Computed values

cubic boron arsenide in F-43m
functional: r²SCAN+rVV10
mass per unit volume: 5.23 g/cc
energy relative to competing phases: 7 meV per atom
cohesive energy: 4.80 eV/atom
expt.: density 5.22 g/cm³

Zr3Be2B4 in C2/m
functional: r²SCAN
magnetization M: 0.00 μB per atom

Zr4CuO2 in Cmcm
functional: r²SCAN
intraband plasma energy at the r2SCAN level: 3.34 eV
r2SCAN resistivity of a square wire of width 8 nm at room temperature: 50.2 uOhm cm
r2SCAN electron-phonon resistivity at 77 K in the Ziman approximation: 7.57 uOhm cm
r2SCAN Drude scattering time τ at room temperature: 8.0 fs
temperature coefficient of the phonon-limited resistivity at room temperature in r2SCAN: 0.379 % per K
r2SCAN electrical resistivity anisotropy ratio (max/min): 1.98

monoclinic Tl2ThTe3 in C2/m
functional: r²SCAN+rVV10
mass per unit volume: 7.68 g/cc
energy relative to competing phases: -30 meV per atom
cohesive energy: 4.02 eV/atom

purple plague (AuAl2) in Fm-3m, (110) surface plane
functional: r²SCAN
surface energy: 1.33 J m⁻²

δ-AuSn
functional: the Boltzmann equation for a metal (on r²SCAN's electron-phonon coupling, with PBEsol's spin-orbit correction)
r2SCAN electron mean free path at room temperature, including any spin-orbit correction: 9.2 nm
ρ_ph(300 K) from r2SCAN with any SOC correction: 13.04 uOhm cm
electrical resistivity of a square nanowire 8 nm wide at room temperature (r2SCAN, with any SOC correction): 25.9 uOhm cm
τ_Drude (300 K, r2SCAN, SOC-corrected where applicable): 7.4 fs
resistivity anisotropy ρ_max/ρ_min: 1.39
lowest principal resistivity ρ_min at room temperature (phonon scattering only): 11.82 uOhm cm

InAlO2 in R-3m
functional: Boltzmann equation in r²SCAN
remark: without scattering by electrons; metallic, and in good metals electrons carry most of the heat; the lattice part leaves out scattering by electrons, so may be too high
lattice thermal conductivity anisotropy ratio κ_max/κ_min at room temperature (BTE, r2SCAN): 1.74
smallest principal value of the lattice thermal conductivity tensor at room temperature from the Boltzmann transport equation with r²SCAN: 24.46 W/m·K
r2SCAN direction-averaged lattice thermal conductivity κ_L at room temperature: 36.48 W/m·K

(001) orthorhombic Ho2Mg surface in Cmcm
functional: r²SCAN+rVV10
E_vac − E_F: 3.56 eV

orthorhombic Ca2PdZn2 in Immm
functional: r²SCAN
electrical resistivity of a square nanowire 8 nm wide at room temperature (r2SCAN, with any SOC correction): 27.3 uOhm cm
τ_Drude (300 K, r2SCAN, SOC-corrected where applicable): 10.8 fs
phonon contribution to the resistivity at 77 K from Ziman's formula with the r2SCAN functional and any spin-orbit coupling (SOC) correction: 3.76 uOhm cm
unscreened free-carrier plasma energy (r2SCAN meta-GGA, any SOC correction included): 4.79 eV
phonon-limited TCR at room temperature: 0.350 % per K
r2SCAN electrical resistivity anisotropy ratio (max/min, including any SOC correction): 1.88

monoclinic GaAl2As3 in Cc
functional: r²SCAN
V/N: 22.9 Å³/atom

InGeSe in R-3m
functional: HSE06 with spin-orbit coupling
signed inversion gap at the HSE06 level (positive if normal, negative if inverted): 0.52 eV
bandgap calculated using HSE06 with SOC: 0.52 eV
topological gap (HSE06): 0.00 eV

monoclinic Ga2Se5 in C2/m
functional: HSE06 with spin-orbit coupling where it matters, averaged at 300 K, over all directions
⟨m_h*⟩ (HSE06): 0.49 m_0